Compound	Space group	Case	Theory	Electronic DOS in a window of about ±0.4 eV centered on the Fermi energy [states/eV per atom]
IrRhZnGa	F-43m	Pd incorporated on the Ir sublattice (Pd_Ir), with 12.5% palladium	r2SCAN meta-GGA	0.254
Sc₈As₃SeS₄	R-3m	I incorporated on the S sublattice (I_S) (site 1 of 2), site fraction 1/8	HISS	0.353
CaPtGeSi₂	I4mm	-	DFT (PBEsol)	0.282
Sc4IrAu2In	C2/m	-	optB88-vdW	0.671